Simulation summary

TASK run on V_O with NH added near the interface of o-HfO2(100) on a-SiO2, 0.7 Å into the orthorhombic HfO2 from interface 1 (remark: one site in one model; the passivant doesn't stay bonded at the defect; its depth differs with its charge; the same calculation in HSE06 missed its lab check) finished: transition level above valence band of orthorhombic HfO2 (+4/+2) = 1.77 eV, transition level above valence band of orthorhombic HfO2 (+2/0) = 1.47 eV